Simulation summary

crystal & case & functional & remark & result \\
\hline
melt-quenched amorphous tantalum-oxygen (28.6 at.% Ta and 71.4 at.% O) & H_O center, mean of the individual site values & hybrid DFT (HSE06) & this method missed its lab check; a learned potential made the glass; only 1 of 6 sites gave a value & E_vert(+1→0) referenced to the valence band maximum 4.72 eV; vertical defect level below Ec, charge state +1 to 0 0.16 eV \\
melt-quenched amorphous Ga–Sb–Se (24 at.% Ga, 18 at.% Sb and 58 at.% Se) & - & r²SCAN+rVV10 & a learned potential made the glass; this method failed its lab check; its conductivities tend to be low & Allen-Feldman thermal conductivity at 600 K 0.188 W m⁻¹ K⁻¹ \\
melt-quenched amorphous Zr-Hf-Y-O-N (cation ratio Zr:Hf:Y = 45:34:21, N/(N+O) = 0.08) & - & r²SCAN+rVV10 & a learned potential made the glass; this method failed its lab check; its conductivities tend to be low & Allen-Feldman thermal conductivity at 100 K 0.445 W m⁻¹ K⁻¹; Allen-Feldman thermal conductivity at 150 K 0.623 W m⁻¹ K⁻¹; Allen-Feldman thermal conductivity at 200 K 0.750 W m⁻¹ K⁻¹; Allen-Feldman thermal conductivity at 250 K 0.840 W m⁻¹ K⁻¹; Allen-Feldman thermal conductivity at 400 K 0.979 W m⁻¹ K⁻¹; Allen-Feldman thermal conductivity at 500 K 1.02 W m⁻¹ K⁻¹ \\
melt-quenched amorphous Al0.74Si0.26Ox & - & r²SCAN+rVV10 & a learned potential made the glass & mass density 2.90 g/cc \\